{"formula": "cubic Y2O3", "sg": "Ia-3", "case": "N on O's site, net spin 1 μB at charge +4 and 2 μB at charge +3, in a metastable form at charge +3", "xc": "DD-r2SCAN", "remark": "it has rearranged away from the named sites; one charge is never the lowest (negative U); the host also self-traps holes; such barriers missed their lab check, and real ones can be far lower", "ΔEb for hole capture, q = +3 (classical, from potential energy curves along the configuration coordinate) [eV]": 1.55, "Marcus barrier for hole capture in charge state +3 [eV]": 1.29}